formula, space group, system, functional, result
NaSCN, Pnma, electrons, r2SCAN + SOC, S at carrier concentration 1e+18 cm⁻³ and T = 900 K -795 μV/K; S at carrier concentration 1e+19 cm⁻³ and T = 900 K -597 μV/K; S at carrier concentration 1e+20 cm⁻³ and T = 900 K -399 μV/K; S at carrier concentration 1e+21 cm⁻³ and T = 900 K -206 μV/K
AuAsO4, C2/c, conduction electrons, HSE06 + SOC, maximum PF/τ at room temperature 13 ×10¹⁰ W/(m K² s); maximum PF/τ at 600 K 20 ×10¹⁰ W/(m K² s); maximum PF/τ at 900 K 20 ×10¹⁰ W/(m K² s)